Simulation summary

Q: What does r²SCAN on r²SCAN+rVV10 geometries give for an I atom (bonded to 4 Ta of the surface; one of 2 alike) of reacted SiH2I2 (split into SiH (on Ta), H (on Ta) and 2 × I (on Ta)) on adsorbate-free Ta (110) facet (adsorbed at an areal density of 0.81/nm²) (remark: other products may be lower)?
A: The net Bader charge of the iodine atom in the ground state is -0.56 e, the final-state Bader charge of I, including the core-hole charge is -0.15 e and the number of electrons gained by the adsorbate on core-hole formation from Bader analysis, which overestimates the charge transfer is 0.63.